| crystal | space group | theory | result | measured |
|---|---|---|---|---|
| monoclinic ordered Mg0.2Zn0.8O | P21, no. 4 | r2SCAN+rVV10 | density ρ 5.19 g/cm³; E_compound − E_competing phases 24 meV per atom; crystal binding energy relative to isolated atoms 4.19 eV/atom | - |
| orthorhombic BiO5RbSi | Pna21, no. 33 | DFT (r2SCAN) | density ρ 5.28 g/cm³; E_compound − E_competing phases -1 meV per atom; crystal binding energy relative to isolated atoms 4.70 eV/atom | - |
| Zn6In5GaAs6Te6 | Pm | r2SCAN+rVV10 | density ρ 5.64 g/cm³; E_compound − E_competing phases 14 meV per atom; crystal binding energy relative to isolated atoms 2.93 eV/atom | - |
| Cu2ReBr6 | Pnn2 | r2SCAN+rVV10 | density ρ 5.73 g/cm³; E_compound − E_competing phases 53 meV per atom; crystal binding energy relative to isolated atoms 3.17 eV/atom | - |
| GaAl2P3 | Cmc21 | DFT (r2SCAN) | density ρ 2.93 g/cm³; E_compound − E_competing phases 10 meV per atom; crystal binding energy relative to isolated atoms 4.03 eV/atom | - |
| WAs | Pnma | DFT (r2SCAN) | density ρ 13.16 g/cm³; crystal binding energy relative to isolated atoms 5.39 eV/atom; density of states at the Fermi level 0.378 per eV per atom | - |
| cubic La4Si3 | I-43d, no. 220 | r2SCAN+rVV10 | density ρ 5.28 g/cm³; crystal binding energy relative to isolated atoms 5.25 eV/atom; density of states at the Fermi level 0.031 per eV per atom | - |
| trigonal Li4Mg2Se2Si | P-3m1, no. 164 | DFT (r2SCAN) | density ρ 2.50 g/cm³; E_compound − E_competing phases 43 meV per atom; crystal binding energy relative to isolated atoms 3.14 eV/atom | - |
| tetragonal AgTaF6 (silver hexafluorotantalate) | P42/mcm, no. 132 | DFT (r2SCAN) | density ρ 5.68 g/cm³; E_compound − E_competing phases -41 meV per atom; crystal binding energy relative to isolated atoms 4.95 eV/atom | - |
| monoclinic Al3CaCe2LaO12Si | C2/c, no. 15 | r2SCAN+U | density ρ 6.04 g/cm³; E_compound − E_competing phases 47 meV per atom | - |
| Mg6AsPN2 | R32 | r2SCAN+rVV10 | density ρ 3.19 g/cm³; E_compound − E_competing phases 3 meV per atom; crystal binding energy relative to isolated atoms 3.62 eV/atom | - |
| BaLa3Ga4 | Pmmn | r2SCAN+rVV10 | density ρ 5.71 g/cm³; E_compound − E_competing phases 26 meV per atom; crystal binding energy relative to isolated atoms 4.01 eV/atom; density of states at the Fermi level 0.56 per eV per atom | - |
| NiBeP | F-43m | DFT (r2SCAN) | density ρ 4.77 g/cm³; crystal binding energy relative to isolated atoms 4.28 eV/atom; density of states at the Fermi level 0.428 per eV per atom | - |
| tetragonal Ge8V7Zr8 | P-4m2, no. 115 | DFT (r2SCAN) | density ρ 6.81 g/cm³; crystal binding energy relative to isolated atoms 5.43 eV/atom; density of states at the Fermi level 0.443 per eV per atom | - |
| cubic LiNRh2Zr3 | Fd-3m, no. 227 | DFT (r2SCAN) | density ρ 7.76 g/cm³; E_compound − E_competing phases 63 meV per atom; crystal binding energy relative to isolated atoms 5.90 eV/atom; density of states at the Fermi level 0.45 per eV per atom | - |
| alpha-MoO3 | Pnma | r2SCAN+U | density ρ 4.90 g/cm³; E_compound − E_competing phases 61 meV per atom | density = 4.71 g/cm³ (orthorhombic) |